Computed values

- clean RuAl(110), N atom (bonded to 2 C and Ta, and to Ru of the surface; one of 2 alike) of intact adsorbed Ta(NMe2)5, surface coverage 1.00 nm⁻²: RPBE ΔSCF on r2SCAN+rVV10 geometries (remark: not checked against measurements; at best metastable, as a reacted form is lower) core-level N 1s binding-energy shift (relative to N bonded to 2 C and Ta in gaseous Ta(NMe2)5, 1.44, 1.45 and 2.03 Å from its heavy neighbours, after adding the adsorbate-free surface's work function) 0.43 eV